Simulation summary

We ran DFT-r2SCAN on the Ni_Mo-C_i pair in molybdenum [Im-3m] (supercell with 108 lattice sites) (remark: not checked against measurements; the interaction reaches far, so further shells and periodic images may matter) and found that its binding energy (of the most stable configuration found, positive if they attract) is 1.166 eV.